CdI2-type VI2 (P-3m1): calculated and measured properties

### Cohesive energy
| source | value | notes |
|---|---|---|
| r²SCAN | 3.26 eV/atom | calculated |
| r2SCAN+rVV10 | 3.47 eV/atom | calculated |
| measured | 3.4 eV per atom | heats of formation |

### Density
| source | value | notes |
|---|---|---|
| r2SCAN+rVV10 | 5.28 g/cm³ | calculated |
| r2SCAN+D3(BJ) | 5.223 g/cm³ | calculated |
| HSE06+D3 | 5.054 g/cm³ | calculated |
| r2SCAN+U+rVV10 | 5.18 g/cm³ | calculated |
| r2SCAN+U | 4.84 g/cm³ | calculated |
| r²SCAN | 4.95 g/cm³ | calculated |
| measured | 5000 kg/m³, or 5 g/cm³ | hexagonal |
| measured | 5.25 g/cm³ | X-ray density |

### Formation energy
| source | value | notes |
|---|---|---|
| r2SCAN+rVV10 | -0.852 eV/atom | calculated |
| r2SCAN+U | -0.778 eV/atom | calculated |
| r2SCAN+U+rVV10 | -0.774 eV/atom | calculated |
| r²SCAN | -0.869 eV/atom | calculated |
| measured | -262 kJ/mol, or -0.9051 eV/atom | formation enthalpy, 298 K |
| measured | -263.8 kJ/mol, or -0.9114 eV/atom | formation enthalpy, 298 K |
| measured | -251.5 kJ/mol, or -0.8689 eV/atom | formation enthalpy, 298 K |
| measured | -63 kcal/mol, or -0.911 eV/atom | formation enthalpy, CdI2 type, 298 K |